Computed values

[DFT-r2SCAN] Mg₂Sc₃Zr (P4/mmm, #123): lattice constant a = 3.276 Å, density = 3.209 g/cm³, mean distance to the nearest neighbour = 3.180 Å, mean distance from Zr to its 12 nearest neighbours = 3.209 Å
[DFT-r2SCAN] Al₂MgPt₉ (P4/mmm, #123): lattice constant a = 3.904 Å, lattice constant c = 11.70 Å
[DFT-PBEsol] Na₂SbScSe₄ (P2/m, #10): lattice constant a = 6.990 Å, lattice constant b = 3.986 Å, lattice constant c = 7.251 Å, density = 4.577 g/cm³, mean distance to the nearest neighbour = 2.805 Å, β of the conventional cell = 108.3 °
[DFT-r2SCAN] NbMoSn4 (I4/mcm): lattice constant a = 6.833 Å, lattice constant c = 11.22 Å
[DFT-PBEsol] CoIrMn₄Si₂ (P-4m2, #115), platinum-for-iridium substitution (Pt_Ir), substituted fraction x = 1/4: lattice constant a = 4.007 Å, lattice constant c = 5.666 Å, mean distance from the doped site to its 8 nearest neighbours = 2.516 Å, change in volume per atom = 0.403 %
[DFT-HSE06] indium sulfide (R-3c, #167), selenium-for-sulfur substitution (Se_S), substituted fraction x = 1/24: lattice constant a = 6.602 Å, lattice constant c = 17.71 Å, mean distance from the doped site to its 4 nearest neighbours = 2.711 Å, change in volume per atom = 0.777 %
[r2SCAN+rVV10] Sb₄SiTe₇ (P-3m1, #164), phosphorus-for-tellurium substitution (P_Te) (site 4 of 4), substituted fraction x = 1/28: lattice constant a = 4.220 Å, lattice constant c = 23.93 Å, mean distance from the doped site to its 6 nearest neighbours = 2.796 Å, change in volume per atom = -1.944 %
[DFT-r2SCAN] Mo₄Nb₃ (R-3, #148), tantalum-for-niobium substitution (Ta_Nb), substituted fraction x = 1/12: lattice constant a = 12.01 Å, lattice constant c = 5.558 Å, mean distance from the doped site to its 8 nearest neighbours = 2.785 Å, change in volume per atom = -0.020 %
[DFT-PBEsol] Al₃Pu (R-3m, #166) (remark: not the ground state): lattice constant a = 6.055 Å, lattice constant c = 21.25 Å
[DFT-r2SCAN] Ga2Al3N5 (R3m), Ge substituting for Al (site 1 of 3), 1 in 21: lattice constant a = 3.131 Å, lattice constant c = 38.32 Å, mean distance from the doped site to its 4 nearest neighbours = 1.888 Å, change in volume per atom = 0.344 %
[DFT-r2SCAN] AlB2N2P (I-4m2), Sn substituting for Al, 11.1% Sn: lattice constant a = 3.008 Å, lattice constant c = 12.67 Å, mean distance from the doped site to its 4 nearest neighbours = 2.015 Å, change in volume per atom = 2.020 %
[r2SCAN+D3(BJ)] titanium oxybromide (Pmmn, #59), chlorine-for-bromine substitution (Cl_Br), substituted fraction x = 1/8 (remark: doubtful: the cells may differ in a second way, such as a distortion that only some of them made, so their differences needn't come from the stated change): lattice constant a = 3.325 Å, lattice constant b = 3.969 Å, lattice constant c = 8.050 Å, mean distance from the doped site to its 2 nearest neighbours = 2.343 Å, change in volume per atom = -1.392 %
[DFT-r2SCAN] FePd₃ (I4/mmm, #139): lattice constant a = 3.882 Å, lattice constant c = 7.648 Å, density = 10.81 g/cm³, mean distance to the nearest neighbour = 2.725 Å, shortest distance between two atoms = 2.725 Å
[DFT-PBEsol] CaSn₂SrZn₂ (P3m1, #156), barium-for-strontium substitution (Ba_Sr), substituted fraction x = 1/4: lattice constant a = 4.653 Å, lattice constant c = 7.977 Å, mean distance from the doped site to its 14 nearest neighbours = 3.560 Å, change in volume per atom = 2.485 %
[DFT-r2SCAN] Ba₂Bi₃Pd₄Sb (C222, #21), germanium-for-bismuth substitution (Ge_Bi) (4-fold site), substituted fraction x = 1/9: lattice constant a = 6.877 Å, lattice constant b = 6.900 Å, lattice constant c = 10.80 Å, mean distance from the doped site to its 4 nearest neighbours = 2.522 Å, change in volume per atom = -1.741 %
[DFT-r2SCAN] Hf₄N₈Zr₃ (C2/m, #12), scandium-for-zirconium substitution (Sc_Zr) (site 2 of 2), substituted fraction x = 1/6: lattice constant a = 9.041 Å, lattice constant b = 9.049 Å, lattice constant c = 6.389 Å, mean distance from the doped site to its 6 nearest neighbours = 2.256 Å, change in volume per atom = -0.397 %
[DFT-r2SCAN] NbW2Ge2Si4 (Fmm2), Mn substituting for Nb, 1 in 4: lattice constant a = 4.595 Å, lattice constant b = 4.596 Å, lattice constant c = 24.02 Å, mean distance from the doped site to its 10 nearest neighbours = 2.635 Å, change in volume per atom = -1.633 %
[DFT-r2SCAN] Mg3Sc2Au2Zn (P-4m2), Hg substituting for Zn, 1 in 4: lattice constant a = 4.716 Å, lattice constant c = 6.754 Å, mean distance from the doped site to its 8 nearest neighbours = 2.901 Å, change in volume per atom = 1.105 %
[DFT-r2SCAN] Ti3AlC (R-3m): lattice constant a = 5.900 Å, lattice constant c = 7.219 Å, density = 4.180 g/cm³, mean distance to the nearest neighbour = 2.258 Å, mean distance from C to its 6 nearest neighbours = 2.085 Å
[DFT-r2SCAN] titanite-type AlCaFO₄Si, nickel-for-aluminum substitution (Ni_Al), substituted fraction x = 1/6: lattice constant a = 6.456 Å, lattice constant b = 8.532 Å, lattice constant c = 6.960 Å, mean distance from the doped site to its 6 nearest neighbours = 1.952 Å, change in volume per atom = 0.926 %
[DFT-PBEsol] BiGdO₄ (C2/c, #15): lattice constant a = 7.236 Å, lattice constant b = 11.14 Å, lattice constant c = 5.260 Å
[DFT-HSE06] Bi₂IInS₄ (C2/m, #12): lattice constant a = 12.75 Å, lattice constant b = 3.940 Å, lattice constant c = 10.09 Å, density = 5.839 g/cm³, mean distance to the nearest neighbour = 2.717 Å, β of the conventional cell = 117.8 °
[DFT-r2SCAN] Ca₂NSrZn (Pmmm, #47), sodium-for-strontium substitution (Na_Sr), substituted fraction x = 1/6: lattice constant a = 4.842 Å, lattice constant b = 4.852 Å, lattice constant c = 5.240 Å, mean distance from the doped site to its 2 nearest neighbours = 2.703 Å, change in volume per atom = -1.251 %
[DFT-r2SCAN] Al₅PdZr (P4/mmm, #123), platinum-for-palladium substitution (Pt_Pd), substituted fraction x = 1/4: lattice constant a = 4.216 Å, lattice constant c = 6.748 Å, mean distance from the doped site to its 8 nearest neighbours = 2.535 Å, change in volume per atom = 0.055 %
[DFT-r2SCAN] BeCd3Te4 (P-43m), Ag substituting for Be, 1 in 4: lattice constant a = 6.369 Å, mean distance from the doped site to its 4 nearest neighbours = 2.772 Å, change in volume per atom = 1.859 %
[DFT-r2SCAN] alpha-tungsten trioxide (P4/nmm, #129), gold-for-tungsten substitution (Au_W), substituted fraction x = 1/8: lattice constant a = 5.374 Å, lattice constant c = 3.857 Å, mean distance from the doped site to its 6 nearest neighbours = 1.950 Å, change in volume per atom = -0.659 %
[DFT-r2SCAN] CdZn3STe3 (Pmm2), Sb substituting for Te (next to 2 Cd and 2 Zn), 1 in 12: lattice constant a = 4.189 Å, lattice constant b = 8.656 Å, lattice constant c = 6.050 Å, change in volume per atom = -0.415 %
[DFT-r2SCAN] HfTi7C4N4 (R3m), Fe substituting for Ti (site 4 of 7), 14.3% Fe: lattice constant a = 3.052 Å, lattice constant c = 58.81 Å, mean distance from the doped site to its 6 nearest neighbours = 2.081 Å, change in volume per atom = -2.171 %
[DFT-r2SCAN] Ba₂LaO₆Ru (P-1, #2), bromine-for-oxygen substitution (Br_O) (site 3 of 3), substituted fraction x = 1/18 (remark: not the ground state): lattice constant a = 5.987 Å, lattice constant b = 6.056 Å, lattice constant c = 6.244 Å, mean distance from the doped site to its nearest neighbour = 2.473 Å, change in volume per atom = 3.760 %
[DFT-r2SCAN] CoRu₃Sc₂ (R-3m, #166), nickel-for-cobalt substitution (Ni_Co), substituted fraction x = 1/4: lattice constant a = 5.119 Å, lattice constant c = 12.32 Å, mean distance from the doped site to its 6 nearest neighbours = 2.533 Å, change in volume per atom = -0.095 %
[DFT-HSE06] MgVO3 (Cmcm), Bi substituting for Mg, 1 in 6: lattice constant a = 5.296 Å, lattice constant b = 10.30 Å, lattice constant c = 5.217 Å, mean distance from the doped site to its 5 nearest neighbours = 2.426 Å, change in volume per atom = 2.687 %
[DFT-HSE06] Ba2Cu2SSe2 (C2/m): lattice constant a = 12.39 Å, lattice constant b = 4.204 Å, lattice constant c = 7.770 Å